First-principles data

organosilicate glass (SiCOH) with one methyl group to three Si (modelled as Si30C10O55H30), one Cl2 molecule, at one cell's lowest site, centred 2.81 Å from the nearest atom of the undisturbed glass, closest contact Cl to H 2.78 Å, at rest
functional: r²SCAN+rVV10
remark: the glass is a bond-switching model
highest harmonic vibrational wavenumber of the guest in the rigid glass: 530 cm^-1
harmonic vibrational frequency of the guest's 2nd highest mode with the glass atoms frozen: 110 cm^-1
3rd highest harmonic frequency from the guest-only partial Hessian: 80 cm^-1
4th highest harmonic normal-mode frequency of the gas species with the glass network fixed: 50 cm^-1
5th highest harmonic normal-mode frequency of the gas species with the glass network fixed: 30 cm^-1
6th highest harmonic normal-mode frequency of the gas species with the glass network fixed: 20 cm^-1

OSG network (SiCOH) of composition Si27C18O45H54 with 1.5 silicon atoms per CH3 group, one Xe atom, lowest-energy interstitial site of one cell, centre 2.93 Å from the nearest pristine host atom, shortest contact with the host Xe···H 3.07 Å, static configuration
functional: r²SCAN+rVV10
remark: the glass is a bond-switching model
highest harmonic vibrational wavenumber of the guest in the rigid glass: 50 cm^-1
harmonic vibrational frequency of the guest's 2nd highest mode with the glass atoms frozen: 40 cm^-1
3rd highest harmonic frequency from the guest-only partial Hessian: 30 cm^-1

borophosphosilicate glass (BPSG) with 3 B and 2 P atoms per 14 Si atoms (Si28B6P4O75 cell), one CO2 molecule, lowest-energy interstitial site of one cell, centre 2.88 Å from the nearest pristine host atom, shortest contact with the host O···B 2.71 Å, static configuration
functional: r²SCAN+rVV10
remark: the glass is a bond-switching model
7th highest harmonic normal-mode frequency of the gas species with the glass network fixed: 100 cm^-1
8th highest harmonic normal-mode frequency of the gas species with the glass network fixed: 70 cm^-1
9th highest harmonic normal-mode frequency of the gas species with the glass network fixed: 60 cm^-1

amorphous SiO2 (low density), one NH3 molecule, at the TS, bottleneck of one cell, ring = 9 Si + 9 O, d(bottleneck center–nearest atom) = 2.8 Å in the unperturbed host, guest–host d_min = 2.33 Å for H···O
functional: r²SCAN+rVV10
remark: the glass is a bond-switching model; one of the path's saddles is unconfirmed, so the barrier may be too low; a lower path may be missing; the top is approximate, as no saddle converged
7th highest harmonic normal-mode frequency of the gas species with the glass network fixed: 280 cm^-1
8th highest harmonic normal-mode frequency of the gas species with the glass network fixed: 230 cm^-1
9th highest harmonic normal-mode frequency of the gas species with the glass network fixed: 170 cm^-1
10th highest harmonic normal-mode frequency of the gas species with the glass network fixed: 150 cm^-1
11th highest harmonic normal-mode frequency of the gas species with the glass network fixed: 120 cm^-1

amorphous SiOC (9 at.% C, no H, modeled as Si42C10O64), one CH4 molecule, at the transition state in one cell's bottleneck window, ringed by 12 silicon, 1 carbon and 11 oxygen atoms, centered 2.7 Å from the nearest atom of the unperturbed matrix, closest approach 2.16 Å between hydrogen and oxygen
functional: r²SCAN+rVV10
remark: the glass is a bond-switching model
highest harmonic vibrational wavenumber of the guest in the rigid glass: 3230 cm^-1
harmonic vibrational frequency of the guest's 2nd highest mode with the glass atoms frozen: 3150 cm^-1
3rd highest harmonic frequency from the guest-only partial Hessian: 3130 cm^-1
4th highest harmonic normal-mode frequency of the gas species with the glass network fixed: 3030 cm^-1
5th highest harmonic normal-mode frequency of the gas species with the glass network fixed: 1560 cm^-1
6th highest harmonic normal-mode frequency of the gas species with the glass network fixed: 1550 cm^-1

a-Al2O3, one Kr atom, at the TS, bottleneck of one cell, ring = 5 Al + 5 O, d(bottleneck center–nearest atom) = 1.56 Å in the unperturbed host, guest–host d_min = 2.46 Å for Kr···O
functional: r²SCAN+rVV10
remark: a learned potential made the glass; bonds of the glass change; one of the path's saddles is unconfirmed, so the barrier may be too low; a lower path may be missing; the top is approximate, as no saddle converged
highest harmonic vibrational wavenumber of the guest in the rigid glass: 240 cm^-1
harmonic vibrational frequency of the guest's 2nd highest mode with the glass atoms frozen: 190 cm^-1

a-SiO2 with OH:Si = 1:6 (Si36O75H6 cell), one CO2 molecule, lowest-energy interstitial site of one cell, centre 2.92 Å from the nearest pristine host atom, shortest contact with the host O···H 2.23 Å, static configuration
functional: r²SCAN+rVV10
remark: the glass is a bond-switching model
7th highest harmonic normal-mode frequency of the gas species with the glass network fixed: 70 cm^-1
8th highest harmonic normal-mode frequency of the gas species with the glass network fixed: 60 cm^-1
9th highest harmonic normal-mode frequency of the gas species with the glass network fixed: 50 cm^-1

hydrogenated amorphous carbon (a-C:H, 36 at.% H, C96H54 cell), one Kr atom, lowest-energy interstitial site of one cell, centre 2.89 Å from the nearest pristine host atom, shortest contact with the host Kr···H 2.90 Å, static configuration
functional: r²SCAN+rVV10
remark: the glass is a bond-switching model
highest harmonic vibrational wavenumber of the guest in the rigid glass: 60 cm^-1
harmonic vibrational frequency of the guest's 2nd highest mode with the glass atoms frozen: 30 cm^-1
3rd highest harmonic frequency from the guest-only partial Hessian: 30 cm^-1

amorphous SiOCN containing 11 atomic percent hydrogen (modeled as Si40O40N18C10H14), one CO2 molecule, lowest-energy interstitial site of one cell, centre 3.1 Å from the nearest pristine host atom, shortest contact with the host O···H 2.70 Å, static configuration
functional: r²SCAN+rVV10
remark: the glass is a bond-switching model; for the intact gas, which may also react with the glass
highest harmonic vibrational wavenumber of the guest in the rigid glass: 2410 cm^-1
harmonic vibrational frequency of the guest's 2nd highest mode with the glass atoms frozen: 1350 cm^-1
3rd highest harmonic frequency from the guest-only partial Hessian: 640 cm^-1
4th highest harmonic normal-mode frequency of the gas species with the glass network fixed: 640 cm^-1
5th highest harmonic normal-mode frequency of the gas species with the glass network fixed: 90 cm^-1
6th highest harmonic normal-mode frequency of the gas species with the glass network fixed: 80 cm^-1

amorphous organosilicate dielectric (SiCOH) with a CH2 bridge fraction of 0.25 (model composition Si32C16O48H32), one Ar atom, lowest-energy interstitial site of one cell, centre 2.75 Å from the nearest pristine host atom, shortest contact with the host Ar···H 2.85 Å, static configuration
functional: r²SCAN+rVV10
remark: the glass is a bond-switching model
highest harmonic vibrational wavenumber of the guest in the rigid glass: 70 cm^-1
harmonic vibrational frequency of the guest's 2nd highest mode with the glass atoms frozen: 60 cm^-1
3rd highest harmonic frequency from the guest-only partial Hessian: 30 cm^-1

a-Si4O5N2, one CH4 molecule, at the transition state in one cell's bottleneck window, ringed by 6 silicon, 3 nitrogen and 3 oxygen atoms, centered 1.97 Å from the nearest atom of the unperturbed matrix, closest approach 1.89 Å between hydrogen and oxygen
functional: r²SCAN+rVV10
remark: a learned potential made the glass
13th highest harmonic normal-mode frequency of the gas species with the glass network fixed: 410 cm^-1
14th highest harmonic normal-mode frequency of the gas species with the glass network fixed: 220 cm^-1